DFT results

When CuCd4O5 (space group P21/c) is calculated with r2SCAN+U (remark: the magnetic order is undecided), the net magnetic moment μ is 0.10 μB/atom.
We ran r2SCAN+rVV10 on Sc3BSe6 (space group C2/m, no. 12) and found that its average volume per atom is 24.1 Å³ per atom.
When Ca3SbP (space group R3c, no. 161) is calculated with r2SCAN, the modulus of elasticity in shear is 18 GPa and the modulus of elasticity is 47 GPa.
When BiCuInSe4 (space group R-3m) is calculated with r2SCAN+rVV10, the ρ is 6.70 g/cm³, the energy relative to competing phases is 22 meV/atom, the E_coh is 3.32 eV per atom and the total density of states (TDOS) at EF is 0.14 per eV per atom.
We ran r2SCAN on BaAu3GaS4 (space group I41/acd, no. 142) and found that its ρ is 6.49 g/cm³, its energy relative to competing phases is 70 meV/atom and its E_coh is 3.81 eV per atom.
When LaCo2F7 (space group P21, no. 4) is calculated with PET-OMat, harmonic, on a structure that the potential relaxed and DFT didn't, the lowest Γ-point optical phonon frequency from a machine-learned potential (negative if imaginary) is 26 cm⁻¹, the maximum phonon frequency at Γ from a machine-learned interatomic potential (no NAC) is 488 cm⁻¹, the lowest cell-doubling zone-boundary phonon frequency (MLIP, imaginary modes shown as negative) is 13 cm⁻¹, the frequency of the most unstable phonon mode with a machine-learned interatomic potential (negative, or 0 if all modes are stable) is 0 cm⁻¹, the upper limit of the phonon spectrum predicted by an ML potential is 498 cm⁻¹ and the MLIP-predicted mean phonon wavenumber is 237 cm⁻¹.
When Zr2TaC2 (space group R-3m, no. 166) is calculated with the learned potential PET-MAD, at its own relaxed structure and not DFT's, the volume after relaxation with a machine learning potential is 14.83 Å³ per atom, the formation energy from a machine learning potential at its own optimized geometries is -0.731 eV per atom and the machine-learned force field energy above the hull of competing phases at MLFF-optimised geometries is 140 meV/atom.
When Mo2Mn3Si(0001) surface (space group P63/mmc, no. 194) is calculated with r2SCAN+rVV10, the surface energy γ is 2.96 J/m².